Calculated properties

C at the [1$\bar{2}$10](10$\bar{1}$2) STGB in hcp Ru (tilt axis [1$\bar{2}$10], boundary plane (10$\bar{1}$2)), Ru-site substitution, d = 3.1 Å from the GB plane, GB area per solute 0.69 nm²; DFT-r2SCAN (remark: this method missed its lab check); impurity segregation energy, bulk Ru interstitial site as zero (negative = exothermic segregation): 1.10 eV
N at the coincidence interface of Ru(0001) with N-terminated TiN(111), on the most strongly compressed Ru site, 1.01 nm²/solute, 16:13 matched surface cells, rotated 13.9°, TiN strained by 0.3%/0.3%; DFT-r2SCAN (remark: not checked against measurements; an idealized interface, with no sites tried inside the TiN); impurity segregation energy, bulk Ru interstitial site as zero (negative = exothermic segregation): -0.41 eV
Ru(0001)/bcc Ta(110) CSL heterointerface containing O, most strongly binding interstitial site, one solute atom every 0.76 nm², supercell of 6:5 surface cells, 19.5° in-plane rotation, 0.2% and -1.8% strain on the Ta side; DFT-r2SCAN (remark: not checked against measurements; an idealized interface, with no sites tried inside the Ta); impurity segregation energy, bulk Ru interstitial site as zero (negative = exothermic segregation): -4.77 eV